{"compound": "monoclinic Al2 Ga1 Mo1 Te6", "space_group": "C2", "method": "r2SCAN+rVV10", "volume [Å³ per atom]": 30.7}
{"compound": "monoclinic Lu2 O5 Zn2", "space_group": "P21/c", "method": "r2SCAN meta-GGA", "volume [Å³ per atom]": 12.8}
{"compound": "Cu5O4F", "space_group": "P21", "method": "r2SCAN meta-GGA", "volume [Å³ per atom]": 11.1}
{"compound": "trigonal Mn1 Mo1 Sb2", "space_group": "P-3m1", "method": "r2SCAN+rVV10", "volume [Å³ per atom]": 21.4}